{"formula": "KFeF4", "sg": "Cmcm", "xc": "r2SCAN+U", "magnetic moment per atom [μB/atom]": 0.00}
{"formula": "Fe3NiP2", "sg": "Amm2", "xc": "r2SCAN", "remark": "the magnetic order is undecided", "magnetic moment per atom [μB/atom]": 0.85}
{"formula": "ilmenite-type zinc metatitanate", "xc": "r2SCAN", "magnetic moment per atom [μB/atom]": 0.00}
{"formula": "orthorhombic Y6Mg5Sn", "sg": "Cmmm", "xc": "r2SCAN", "magnetic moment per atom [μB/atom]": 0.00}
{"formula": "rhombohedral Mg2Ni3P", "sg": "R-3m", "xc": "r2SCAN+rVV10", "magnetic moment per atom [μB/atom]": 0.00}
{"formula": "tetragonal CdBeSe2", "sg": "I-42d", "xc": "r2SCAN", "magnetic moment per atom [μB/atom]": 0.00}
{"formula": "triclinic CsSnS3", "sg": "P-1", "xc": "r2SCAN+rVV10", "magnetic moment per atom [μB/atom]": 0.00}
{"formula": "monoclinic Ba7In2Se6F8", "sg": "C2/m", "xc": "r2SCAN", "magnetic moment per atom [μB/atom]": 0.00}
{"formula": "ilmenite-type NiMnO3", "xc": "r2SCAN", "magnetic moment per atom [μB/atom]": 0.20, "lab value": "saturation moment per atom 0.152 μB (0 K)"}
{"formula": "orthorhombic Li2GeO3 (lithium metagermanate)", "sg": "Cmc21", "xc": "r2SCAN+rVV10", "magnetic moment per atom [μB/atom]": 0.00}
{"formula": "monoclinic LiZnGaSe3", "sg": "Cm", "xc": "r2SCAN+rVV10", "magnetic moment per atom [μB/atom]": 0.00}
{"formula": "rhombohedral Ca4MnO5", "sg": "R-3m", "xc": "r2SCAN+U", "magnetic moment per atom [μB/atom]": 0.00}